Simulation summary

Calculations on Bi2SSeTe (space group R3m) with PBE+D3(BJ) yield a formation energy of -0.38 eV atom⁻¹. With vdW-DF-C09, we obtain for WMoSSe3 (space group P3m1) (under biaxial strain of -3% in the (0001) plane) a conduction-band effective mass of 0.48 m0. With DFT (PBE), we obtain for CdHgSe2 (space group Pmn21) (remark: doubtful) an arithmetic mean of the Voigt and Reuss shear moduli of 13.00 GPa, a polycrystalline Young's modulus (Hill) of 35.44 GPa, a νH of 0.363, a polycrystalline longitudinal elastic wave velocity vl of 3.062 km/s, a polycrystalline shear wave velocity of 1.418 km/s and a Debye temperature from elastic wave velocities of 152.6 K. With DFT (PBE), we obtain for K2HCl (space group P4/mbm) (on the lattice of Tl2HCl) a calculated minimum vertical band gap of 3.901 eV. With PW91, we obtain for NASICON-type CaTi4P6O24 (under uniaxial strain of +1.5% in the [0001] direction) a calculated band gap Eg of 2.91 eV. Calculations on Li2TaNbO6 (space group Cm) with MACE-MPA-0 (machine-learned potential) yield a bulk elastic modulus of 136 GPa. With PET-OMat-S+D3(BJ) (machine-learned potential), we obtain for In4TeSe2S (space group P3m1) an elastic stiffness constant C44 of 10.77 GPa and a νH of 0.278. Calculations on a sheet of SnPtSe4 (+2.4% uniaxial strain in its plane, at right angles to a shortest lattice vector) with DFT (LDA) yield a CBM depth below vacuum of 4.84 eV. With revPBE+D3(BJ), we obtain for InAlO3 (space group R32) (remark: without LO-TO splitting) a highest optical phonon frequency at Γ of 679 cm^-1. With DFT (PBEsol), we obtain for MoP (space group P-6m2) a density of states within about 0.2 eV of the Fermi energy of 0.392 states/eV per atom, an average Fermi velocity of 6.198 10⁵ m/s, an arithmetic mean of the Voigt and Reuss shear moduli of 144.7 GPa, a polycrystalline Young's modulus (Hill) of 360.5 GPa, an elastic stiffness constant C11 of 363.1 GPa and an elastic stiffness constant C12 of 131.7 GPa. With LAK, we obtain for HfNb2TiO8 (space group Cmm2) (under uniaxial strain of -3% in the [001] direction) (remark: doubtful) a density of states within about 0.4 eV of the Fermi energy of 0.487 states/eV per atom. Calculations on Zn5S3Se2 (space group R3m) with DFT (PBEsol) yield a ρ of 4.711 g cm⁻³, a mean nearest-neighbor separation of 2.350 Å, an a of 3.868 Å, a lattice constant c of 47.41 Å and an average distance from the Zn site to its 4 nearest neighbors of 2.370 Å.